First-principles data

When C$_8$H$_{16}$N$_2$S$_4$ (P2$_1$/c) is calculated with r2SCAN+rVV10 shifted to the HSE06 gap, the refractive index at 589 nm (along b) is 1.78, the refractive index at 589 nm (nearly perpendicular to the bc plane) is 1.89 and the refractive index at 589 nm (at 4° from c) is 2.01.
We ran r²SCAN on PdZn$_3$ (I4/mmm) and found that its field gradient Vzz (Pd) is -0.99 ×10²¹ V/m², its field gradient's asymmetry (Pd) is 0.00, its quadrupole coupling size (Pd) is 15.8 MHz and its highest NQR line (Pd) is 4.74 MHz.
When CaSeO$_3$ (Pnma) is calculated with r²SCAN, the field gradient Vzz (Ca) is -1.50 ×10²¹ V/m², the field gradient's asymmetry (Ca) is 0.40, the quadrupole coupling size (Ca) is 1.48 MHz, the highest NQR line (Ca) is 0.312 MHz, the field gradient Vzz (Se) is -36.0 ×10²¹ V/m² and the field gradient's asymmetry (Se) is 0.07.
We ran r²SCAN on FePd$_9$Te$_2$ (P4/mmm) and found that its nearest neighbours (Fe–Pd) is 2.71 Å, its nearest neighbours (Pd–Pd) is 2.71 Å and its nearest neighbours (Pd–Te) is 2.83 Å.
When RbKAs (Pmma) is calculated with r2SCAN+rVV10, the nearest neighbours (As–As) is 2.42 Å, the nearest neighbours (K–As) is 3.36 Å and the nearest neighbours (Rb–As) is 3.50 Å.
We ran r²SCAN on ScPdZn (Cmcm) and found that its permittivity at 633 nm (ε1) is -5.7 and its permittivity at 633 nm (ε2) is 11.
When Mn$_2$CrGa (Fm-3m) is calculated with r²SCAN (remark: metallic, and in good metals electrons carry most of the heat), the bulk over shear modulus is 1.85, the longitudinal sound speed is 4.92 km/s, the transverse sound speed is 2.76 km/s, the mean sound speed is 3.07 km/s, the Debye temperature is 375 K and the minimum lattice thermal conductivity is 0.98 W/(m K).
When RbBiS$_2$ (R-3m) is calculated with r2SCAN+rVV10 shifted to the HSE06 gap, the refractive index at long wavelengths is 2.70, the electronic permittivity is 7.31, the refractive index at 589 nm is 3.00, the birefringence at long wavelengths is 0.243, the birefringence at 589 nm is 0.359 and the onset of direct absorption at 1 per μm is 2.70 eV.
When Hf$_3$CuAl$_3$Si$_2$ (P-62m) is calculated with r²SCAN, the bulk modulus is 143 GPa.
When VMn$_3$P$_4$ (Pm) is calculated with r²SCAN, the mean Bader charge (V) is 1.20 e, the mean Bader charge (Mn) is 0.80 e and the mean Bader charge (P) is -0.90 e.
We ran r²SCAN on RbCeRuH$_6$ (F-43m) and found that its highest NQR line (H) is 0.044 MHz.
When ZrTi$_5$Zn$_6$ (Immm) is calculated with r²SCAN, the resistivity times mean free path along worst axis is 87.8 ×10⁻¹⁶ Ω m².
When ZrTi2 (Cmcm) is calculated with r²SCAN, the elastic constant (C44) is 42.1 GPa, the elastic constant (C55) is 42.8 GPa and the elastic constant (C66) is 41.1 GPa.
When vacancy-ordered double perovskite Cs2TeBr6 (Fm-3m) is calculated with r2SCAN+rVV10, the electron density of states mass is 1.1 m_e, the effective density of conduction states at 300 K is 2.8e+19 per cm³, the distance to the next conduction band is 1.06 eV, the hole mass is 1.8 m_e, the hole density of states mass is 7.0 m_e and the effective density of valence states at 300 K is 4.6e+20 per cm³.
When Na3UO4 (P2/c) is calculated with r2SCAN+U, the electron density of states mass is 14 m_e, the effective density of conduction states at 300 K is 1.3e+21 per cm³, the distance to the next conduction band of its spin is 0.19 eV, the hole density of states mass is 38 m_e, the effective density of valence states at 300 K is 5.9e+21 per cm³ and the distance to the next valence band of its spin is 1.27 eV.
We ran r2SCAN+rVV10 on Ba4RhO (P2/m) and found that its mean Bader charge (Ba) is 0.81 e, its mean Bader charge (Rh) is -1.79 e and its mean Bader charge (O) is -1.47 e.